Computed values

IrSbP [P2$_{1}$/c] was studied in HSE06 with spin-orbit coupling, where its computed VBM–CBM gap equals 1.4 eV.

BaVS3 [P63/mmc] was studied in DFT (r2SCAN), where its total magnetic moment per atom equals 0.2 μB/atom.

Mn(BF$_{4}$)F$_{2}$ [P$\bar{1}$] was studied in r²SCAN+U+rVV10, where its enthalpy of formation equals -2.9 eV atom⁻¹.

Within DFT (r2SCAN), CaGeO$_{3}$ [C2/c] is found to have a computed VBM–CBM gap of 3.8 eV.

SnSe [I4mm] was studied in r²SCAN+rVV10, where its total magnetic moment per atom equals 0.0 μB/atom.

Within r²SCAN+rVV10, U$_{3}$Ni$_{3}$Sb$_{4}$ [I$\bar{4}$3d] is found to have a maximum magnetic moment on an individual atom of 2.04 μ_B, a saturation magnetisation μ_0M_s of 0.00 T and an E(lowest non-FM order) − E(FM) of -3 meV per magnetic atom.

TiNbV [Fmm2] was studied in DFT (r2SCAN), where its enthalpy of formation equals 0.1 eV atom⁻¹.

Mn3Fe9B2P4 [P-62m] was studied in DFT-PBE, where its total magnetic moment per atom equals 1.4 μB/atom.

TiTaNi [Fddd] was studied in DFT-PBE, where its total magnetic moment per atom equals 0.0 μB/atom.

Within DFT (r2SCAN), Ba$_{2}$LaPuO$_{6}$ [Fm$\bar{3}$m] is found to have a mass density of 7.02 g/cc, a formation energy with respect to competing phases of 72 meV per atom and an energy of cohesion of 6.06 eV atom⁻¹.

Within hybrid DFT (HSE06), Sr$_{3}$Mn$_{2}$Sb$_{2}$Te$_{2}$ [R3m] is found to have a computed smallest direct gap of 1.99 eV.

Measurements on TlReO4 (phase not stated) find a density of 6.89 g/cm³. Within DFT (r2SCAN), TlReO$_{4}$ [I4$_{1}$/amd] is found to have a mass density of 6.02 g/cc, a formation energy with respect to competing phases of 32 meV per atom and an energy of cohesion of 5.13 eV atom⁻¹.

Within r²SCAN+U, RbAuMo$_{2}$F$_{6}$ [Fm$\bar{3}$m] is found to have an atomic volume of 16 Å3/atom.

SiP$_{2}$ [P$\bar{3}$m1] was studied in r²SCAN+rVV10, where its enthalpy of formation equals 0.1 eV atom⁻¹.

Rb$_{2}$AgCoCl$_{6}$ [P4/mmm] was studied in r²SCAN+U+rVV10, where its maximum magnetic moment on an individual atom equals 2.60 μ_B, its saturation magnetisation μ_0M_s equals 0.00 T, its magnitude of the spin polarization at the Fermi level equals 0.0 % and its E(lowest non-FM order) − E(FM) equals -7 meV per magnetic atom.

In experiments on Bi2O3 (β, tetragonal, P-421c), the band gap is 2.58 eV. Bi$_{2}$O$_{3}$ [Cm] was studied in hybrid DFT (HSE06), where its computed smallest direct gap equals 2.54 eV.

Within r²SCAN+U, Li$_{3}$Ni$_{2}$F$_{9}$ [P1] is found to have a total magnetic moment per atom of 0.1 μB/atom.

RbNi$_{2}$O$_{4}$ [P2$_{1}$/m] was studied in DFT (r2SCAN), where its atomic volume equals 13 Å3/atom.

ZrBrCl [Pnma] was studied in hybrid DFT (HSE06), where its computed VBM–CBM gap equals 1.2 eV.

Within PBEsol+DMFT at 600 K, paramagnetic, FeVO$_{3}$ [R$\bar{3}$] (double counting: following, kelvin: 600) is found to have a PM-state E$_{gap}$ (DMFT) of 0.3 eV and a largest persistent on-site moment along one axis in the paramagnetic DMFT solution of 4.7 μ_B.

LiAs$_{5}$O$_{12}$ [P2$_{1}$/m] was studied in hybrid DFT (HSE06), where its enthalpy of formation equals -1.2 eV atom⁻¹.

In3NbTe4 [I-43m] was studied in hybrid DFT (HSE06), where its total magnetic moment per atom equals 0.0 μB/atom.

When TiO2 (phase not stated) is measured, the formation enthalpy is -944 kJ/mol (298 K). TiO$_{2}$ [C2/m] was studied in r²SCANh, where its enthalpy of formation equals -3.3 eV atom⁻¹.

RbCoO$_{2}$ [I$\bar{4}$2d] (transition: Néel) was studied in r²SCAN+rVV10 fit to orders, where its paramagnetic Curie temperature θ$_{p}$ by total-energy mapping of magnetic orders equals -1331 K, its magnon bandwidth from energy mapping equals 167 meV and its spin-wave velocity v$_{sw}$ from exchange constants fitted to different magnetic orders equals 52.9 km/s.

Rb$_{2}$Mn$_{5}$Te$_{6}$ [Cm] was studied in DFT-PBE, where its atomic volume equals 34 Å3/atom.

In experiments on Cs2S (Pnma), the density is 4.19 g/cm³ (direct density measurement) and the cohesive energy is 188.6 kcal/mol, or 2.726 eV per atom (experimental atomization energy per formula unit). Within r²SCAN+rVV10, Cs$_{2}$S [Pnma] is found to have a mass density of 4.23 g/cc, a formation energy with respect to competing phases of -170 meV per atom and an energy of cohesion of 2.82 eV atom⁻¹.

LaAu$_{2}$Ge [Cmcm] was studied in DFT-PBE, where its enthalpy of formation equals -0.7 eV atom⁻¹.

VCrGeC [P6$_{3}$mc] was studied in DFT (r2SCAN), where its mass density equals 6.56 g/cc, its formation energy with respect to competing phases equals 26 meV per atom, its energy of cohesion equals 5.20 eV atom⁻¹ and its density of states at the Fermi level equals 0.53 per eV per atom.

RbLiSiP$_{2}$ [Cmme] was studied in r²SCAN+rVV10, where its total magnetic moment per atom equals 0.0 μB/atom.

ilmenite-type CoMnO$_{3}$ (double counting: following, kelvin: 600) was studied in PBEsol+DMFT at 600 K, paramagnetic, where its DMFT band gap in the paramagnetic phase equals 2.5 eV, its largest persistent on-site moment along one axis in the paramagnetic DMFT solution equals 3.0 μ_B and its largest instantaneous local magnetic moment along one axis from DMFT equals 3.14 μ_B.

cubic perovskite AgNiF$_{3}$ [Pm$\bar{3}$m] was studied in r²SCAN+U, where its mass density equals 6.03 g/cc and its formation energy with respect to competing phases equals 20 meV per atom.

Sr$_{2}$CuFeO$_{5}$ [P4/mmm] was studied in r²SCAN+U, where its mass density equals 5.52 g/cc.